Task: estimate the PET-OMAD-S (machine-learned potential) result for a freestanding sheet of Pd2TeSeS2.
Answer: mixing energy relative to isostructural Pd2TeSe3 and Pd2TeS3 sheets -0.519 meV/atom